According to DFT-HSE06, trigonal MoW2Te4Se2 (space group P3m1, trigonal) has an electronic contribution to the dielectric constant of 12.9, a RI of 3.58, a birefringence δ of 1.526, a reflectance in the transparent region below the gap of 0.318 and an electronic polarisability of 42.2 Å³ per formula unit.

According to DFT-HSE06, hexagonal Mo2K3O7Br (space group P63/mmc, hexagonal) has an electronic contribution to the dielectric constant of 2.80, a RI of 1.67, a birefringence δ of 0.026, a reflectance in the transparent region below the gap of 0.063 and an electronic polarisability of 21.8 Å³ per formula unit.